DFT results

When Na₃Pu₃SnS₈ in R3̄m is calculated with DFT (r2SCAN), the ⟨q_Bader⟩(Na) is 0.87 e, the ⟨q_Bader⟩(Pu) is 1.84 e, the ⟨q_Bader⟩(Sn) is 1.63 e and the ⟨q_Bader⟩(S) is -1.22 e.
When Rb₂Na₂TeSe in P4mm is calculated with r2SCAN+rVV10, the valence-band separation Ev1 − Ev2 is 0.00 eV.
We ran DFT (r2SCAN) on Ca₃Pd₂Ag₄ in C2/m and found that its heat of formation is -0.4 eV/atom.
We ran r2SCAN shifted to the HSE06 gap on BaTc2F11 in I4/mcm and found that its static index of refraction (electronic only) is 2.55, its clamped-ion dielectric permittivity ε(∞) is 6.52, its refractive index at 589 nm is 1.43, its long-wavelength refractive-index anisotropy is 1.497, its Δn(589 nm) is 0.402 and its lowest photon energy with direct absorption coefficient α_dir ≥ 1 μm⁻¹ is 0.64 eV.
We ran DFT (r2SCAN) on Sr2Ni16Ga in R3m and found that its magnetic moment per atom is 0.4 Bohr magnetons per atom.
When Sr₃Al₂O₅Cl₂ in P2₁2₁2₁ is calculated with DFT (r2SCAN), the me*[100] is 0.41 m0, the electron effective mass along [001] is 0.42 m0 and the electron effective mass along b is 0.42 m0.
When BaCuCl₃ in P2₁/c is calculated with r2SCAN+rVV10, the Cu quadrupolar coupling constant CQ (absolute value) is 55.6 MHz and the Cu NQR frequency ν_NQR (highest line) is 27.9 MHz.
We ran DFT (r2SCAN) on TaVAl in Imma and found that its heat of formation is -0.3 eV/atom.
When Ca₄PdAg in P4/mcc is calculated with DFT (r2SCAN), the elastic modulus c11 is 61.5 GPa, the elastic modulus c12 is 25.0 GPa, the elastic modulus c13 is 18.9 GPa, the elastic modulus c33 is 53.9 GPa, the elastic modulus c44 is 10.3 GPa and the elastic modulus c66 is 18.1 GPa.
We ran DFT (r2SCAN) on Bi₂InO₆ in P321 and found that its interband ε2 at 3 eV is 3.6 and its interband ε2 at 5 eV is 3.4.
When trigonal Te in P3121 is calculated with r2SCAN+rVV10, the valence-band separation Ev1 − Ev2 is 0.00 eV.
When Ba₂PdZn₄Si₃ in P4̄m2 is calculated with DFT (r2SCAN), the 400–700 nm absorption cross section per volume of a sphere in water in the small-particle limit is 12 μm²/μm³ and the 700–1350 nm absorption cross section per volume of a sphere in water in the small-particle limit is 6.2 μm²/μm³.
When TlAg(CO3)2 in R-3 is calculated with DFT (r2SCAN), the electron DOS effective mass is 1.0 m0, the effective density of states at the conduction band edge at 300 K is 2.5e+19 cm⁻³, the energy difference between the first and second conduction bands is 2.59 eV, the effective mass (holes) is 6.3 m0, the valence band DOS mass is 13 m0 and the 300 K effective density of valence-band states NV is 1.2e+21 cm⁻³.
We ran r2SCAN+rVV10 on TlZnInBr₄ in P2₁/m and found that its Zn–Br nearest-neighbor distance is 2.38 angstrom, its Tl–Br nearest-neighbor distance is 3.24 angstrom and its In–Br nearest-neighbor distance is 3.28 angstrom.
We ran r2SCAN+rVV10 on BaSbI in Cmcm and found that its reflectance at 450 nm is 18 %, its reflectance at 550 nm is 27 %, its reflectance at 633 nm is 59 % and its reflectance at 650 nm is 61 %.
We ran DFT (r2SCAN) on ScPd3Ga2 in P63/mmc and found that its 400–700 nm absorption cross section per volume of a sphere in water in the small-particle limit is 19 μm²/μm³ and its 700–1350 nm absorption cross section per volume of a sphere in water in the small-particle limit is 6.1 μm²/μm³.